Calculated properties

1. Hf$_3$Nb$_2$C$_5$ (R-3m, No. 166), +1.6% (0001) biaxial strain: DFT-LDA DOS near E$_F$ (about ±0.2 eV) 0.262 states/eV per atom, total energy per atom referenced to zero strain 10.71 meV atom⁻¹, mean in-plane stress σ$_∥$ (positive = tensile) 9.205 GPa
2. Li$_8$RhO$_6$ (P6$_3$cm, No. 185): DFT (PBE) theoretical density 2.883 g/cm³, avg. NN distance r$_{NN}$ 1.935 Å, unit-cell parameter a 5.609 Å, lattice constant c 10.76 Å, average Rh-site bond length (4 nearest neighbors) 1.977 Å
3. In$_2$Ga$_2$N$_3$Sb (Pm, No. 6): DFT (PBEsol) average volume per atom 16.4 Å³ per atom
4. ordered HgS$_{0.5}$Se$_{0.5}$ (P3m1, No. 156), -3% (0001) biaxial strain: DFT (PBE) wavenumber of the lowest-lying optical phonon at the Brillouin zone centre (negative if imaginary) 20.06 1/cm
5. Se$_5$S (P1, No. 1), -2% axial strain in the [001] direction: r2SCAN+D3(BJ) unit cell dimension b 6.529 Å, lattice constant c 6.428 Å, theoretical density 4.438 g/cm³, avg. NN distance r$_{NN}$ 2.302 Å, min. S–1NN distance 2.228 Å, d$_{max}$ from S to its first coordination shell 2.232 Å
6. ZrPtNi$_2$Si$_4$ (Pm, No. 6): DFT (PBEsol) formation energy per atom -0.55 eV atom⁻¹
7. Ga2NCl (Pmn21): rev-vdW-DF2 unit-cell parameter a 3.102 Å, unit cell dimension b 10.40 Å, lattice constant c 4.411 Å, theoretical density 4.408 g/cm³, avg. NN distance r$_{NN}$ 2.177 Å
8. BiPFe$_2$O$_6$ (R3m, No. 160), ferromagnetic: r2SCAN meta-GGA (remark: doubtful: it includes the strain energy of another functional's geometry) formation energy per atom -1.41 eV atom⁻¹
9. ordered W$_{0.25}$Mo$_{0.75}$Se$_{0.25}$Te$_{1.75}$ (Pm, No. 6), under biaxial strain of +2.4% in the (001) plane, other dimensions fixed: r2SCAN+D3(BJ) calculated band gap 0.00 eV
10. L12-ordered Pt$_3$Ni, +0.5% (001) biaxial strain: SevenNet-l3i5 (machine-learned potential) total energy per atom referenced to zero strain 0.530 meV atom⁻¹, mean in-plane stress σ$_∥$ (positive = tensile) 1.142 GPa
11. Ta$_2$O$_5$ (Cmmm, No. 65), under uniaxial strain of +2% in the [010] direction, other dimensions fixed: PET-OMAD-S (machine-learned potential) total energy per atom referenced to zero strain 6.202 meV atom⁻¹, uniaxial normal stress (compression negative) 7.066 GPa
12. Al$_2$YLuO$_6$ (P3m1, No. 156): SevenNet-l3i5 (machine-learned potential) wavenumber of the lowest-lying optical phonon at the Brillouin zone centre (negative if imaginary) 44.94 1/cm
13. Ga2BiBr (R3m): GLLB-SC (remark: doubtful) directionally averaged hole effective mass (harmonic mean) 0.170 mₑ
14. Cd$_6$S$_4$TeSe (R3, No. 146): DFT (PBEsol) formation energy per atom -0.57 eV atom⁻¹
15. ordered Mg$_{0.2}$Zn$_{0.8}$O (I-4, No. 82): DFT (PBEsol) formation energy per atom -1.73 eV atom⁻¹
16. ScB7N8 (Amm2): PBE+D3(BJ) average volume per atom 9.6 Å³ per atom
17. ordered In$_{0.75}$Ga$_{0.25}$Se$_{0.75}$S$_{0.25}$ (P3m1, No. 156): r2SCAN+rVV10 (remark: without LO-TO splitting) maximum zone-center phonon frequency (no LO-TO splitting) 281 1/cm
18. Pt$_2$IrNiGe$_4$ (Pm, No. 6), 1.5 GPa: PW91 DOS near E$_F$ (about ±0.2 eV) 0.322 states/eV per atom
19. Fe4PbSi3 (R3): MACE-MPA-0 (machine-learned potential) wavenumber of the lowest-lying optical phonon at the Brillouin zone centre (negative if imaginary) 105.6 1/cm
20. alpha-Sr$_3$P$_2$O$_8$ (R-3m, No. 166): DFT (PBE) (remark: doubtful: it includes the strain energy of another functional's geometry) formation energy per atom -2.90 eV atom⁻¹; vs lab value: formation enthalpy -980 kcal/mol (298 K)
21. NbVSiGe (Pmmm, No. 47): PET-MAD-S 1.6 (machine-learned potential) wavenumber of the lowest-lying optical phonon at the Brillouin zone centre (negative if imaginary) -89.79 1/cm
22. Hf2Ti2CrC5 (R-3m), -1% biaxial strain in the (0001) plane: DFT (PBEsol) unit-cell parameter a 3.070 Å, lattice constant c 37.85 Å, theoretical density 9.109 g/cm³, avg. NN distance r$_{NN}$ 2.151 Å, min. C–1NN distance 2.076 Å, d$_{max}$ from C to its first coordination shell 2.248 Å
23. ZrVS$_4$ (P-6m2, No. 187), constrained to the ZrMoS$_4$ lattice: HSE03 calculated band gap 0.00 eV
24. rutile SnO$_2$ (P4$_2$/mnm, No. 136), under biaxial strain of +1.5% in the (001) plane, other dimensions fixed: DFT (PBE) electron effective mass 0.15 mₑ; vs lab value: unstrained SnO2 (P42/mnm): electron mass 0.3 m_e (density-of-states)
25. ordered RuGe$_{0.75}$Sn$_{0.25}$ (R3, No. 146): PET-OMat-S (machine-learned potential) average volume per atom 15.4 Å³ per atom
26. NaBaZrBiO$_6$ (P4/nmm, No. 129), under uniaxial strain of -1.5% in the [110] direction, other dimensions fixed: DFT (PBE) calculated minimum direct band gap 1.401 eV
27. ordered Mg$_{0.25}$Zn$_{0.75}$O (P3m1, No. 156), -2% (0001) biaxial strain: r2SCAN meta-GGA relative change in the (0001) interplanar spacing 1.994 %
28. TaW (Cmmm, No. 65): DFT (PBEsol) theoretical density 18.36 g/cm³, avg. NN distance r$_{NN}$ 2.764 Å, unit-cell parameter a 3.204 Å, unit cell dimension b 4.571 Å, lattice constant c 4.505 Å, average W-site bond length (8 nearest neighbors) 2.778 Å
29. TaWSe$_2$Te$_2$ (P-6m2, No. 187), +0.75% (0001) biaxial strain: PBE+D3(BJ) relative change in the (0001) interplanar spacing -0.751 %
30. B$_2$Al$_4$NAs$_5$ (P3m1, No. 156): DFT (PBEsol) theoretical density 3.906 g/cm³, avg. NN distance r$_{NN}$ 2.171 Å, unit-cell parameter a 3.709 Å, lattice constant c 18.49 Å, average B-site bond length (4 nearest neighbors) 2.173 Å
31. In$_2$GaAsSb$_2$ (Pmn2$_1$, No. 31), +2.4% axial strain in the [100] direction: r2SCAN meta-GGA total energy per atom referenced to zero strain 3.680 meV atom⁻¹, uniaxial normal stress (compression negative) 1.503 GPa
32. ordered Si$_{0.5}$Ge$_{0.5}$ (P3m1, No. 156), 2 GPa: PBE0 calculated minimum direct band gap 2.273 eV